Computed values

Formula  Space group  Case  Method  Remark  ²⁵Mg NQCC [MHz]
MgO  Fm-3m  Li on Mg's site next to N on O's site, charge 0, spin 1, about C2v symmetry, nucleus: Mg with 5 O at 2.03 to 2.12 Å and 1 N at 2.19 Å, 2.19 Å from the atom with the most spin, mean of 4 alike  r²SCAN on HSE06 geometries  the sign means little, as η is near 1  1.10